monoclinic ordered Sc0.25In0.25Al0.5N (P2/m, No. 10) / MS2 / heat of formation -1.1 eV atom⁻¹
tetragonal ordered YOBr0.5I0.5 (P4mm, No. 99) / rVV10 / bulk modulus B0 39 GPa
tetragonal SrAl2SnSi (I4mm, No. 107) / DFT-PBEsol / ρ_calc 4.198 g cm⁻³ / average nearest-neighbor distance 2.769 angstrom / lattice constant a 4.315 angstrom / lattice parameter c 12.25 angstrom / mean bond length between the Al site and its 8 nearest neighbours 2.862 angstrom
tetragonal MgIn2Se4 (I-4, No. 82) / vdW-DF3-opt2 / average volume per atom 28 A^3/atom
tetragonal Zn3WN4 (I-42m, No. 121) / PET-OMAD-S (machine-learned potential) / heat of formation -0.4 eV atom⁻¹
orthorhombic LaWN3 (Pmc21, No. 26) / PET-MAD-S 1.6 (machine-learned potential) / heat of formation -1.2 eV atom⁻¹
monoclinic BeZnCd4Te6 (Cm, No. 8) / hybrid DFT (HSE06) / lowest ω_opt(Γ) (< 0 if imaginary) 35.50 cm^-1
tetragonal OsCuAl (P4/nmm, No. 129) / DFT (r2SCAN) / heat of formation -0.2 eV atom⁻¹
trigonal ordered Hf0.5Zr1.5In (P-3m1, No. 164) / PET-OMat-S (machine-learned potential) / heat of formation -0.2 eV atom⁻¹
orthorhombic Ca3GeF2 (Cmcm, No. 63) / optB86b-vdW / hole effective mass (harmonic mean over directions) 0.328 mₑ
Cd3Zn2Se2Te3 (Imm2), +2% biaxial strain in the (010) plane / hybrid DFT (HSE06) / calculated electronic band gap 1.3 eV
CrSbF6 (R-3), +3% shear strain between [1-100] and [0001] / DFT (r2SCAN) (remark: doubtful: it relaxed to a cell whose proportions differ from the given one's by over 8%) / magnetization M 0.4 μ_B/atom
rhombohedral BeCd3SeTe3 (R3m, No. 160) / N12 / average volume per atom 30 A^3/atom
MoPt2-type WPt2, +3% biaxial strain in the (001) plane / PET-OMAD-S (machine-learned potential) (remark: without LO-TO splitting) / highest Γ-point phonon frequency 192 cm^-1
rhombohedral NaNCO (R-3, No. 148) / hybrid DFT (HSE06) / calculated electronic band gap 6.4 eV
tetragonal TiIrRuGe (I-4m2, No. 119) / PBEsol+DMFT / largest long-lived d-shell local moment in the paramagnetic state 0.070 μ_B / largest unscreened (instantaneous) d-shell local moment 1.504 μ_B / quasi-particle mass in units of the bare band mass 1.103
cubic TiRh7 (Fm-3m, No. 225) / HSEsol / DOS within ~0.2 eV of EF 0.795 states/eV per atom
WVSiGe3 (Cm) / LAK (remark: doubtful: it includes the strain energy of another functional's geometry) / heat of formation 0.0 eV atom⁻¹
post-perovskite MgGeO3 (Cmcm, No. 63), +1.5% uniaxial strain along [010] / DFT (r2SCAN) / E(ε) − E(0) 2.105 meV atom⁻¹ / uniaxial stress σ (positive in tension) 4.938 GPa
YZrNi4Ga2 (P-6m2) / AM05 / DOS within ~0.2 eV of EF 0.682 states/eV per atom
trigonal CrTiWN3 (P3m1, No. 156) / DFT (r2SCAN) (remark: without LO-TO splitting) / highest Γ-point phonon frequency 648 cm^-1
Ga4Te2SeS (R3m) / N12 (remark: doubtful: it includes the strain energy of another functional's geometry) / heat of formation -0.4 eV atom⁻¹
monoclinic GaVO4 (P2/c, No. 13) / DFT-PBEsol / electron effective mass m* 1.48 mₑ
trigonal AgSb2 (P-3m1, No. 164), on the lattice of CdSb2 / DFT (r2SCAN) / average nearest-neighbor distance 3.028 angstrom / mean bond length between the Ag site and its 6 nearest neighbours 3.071 angstrom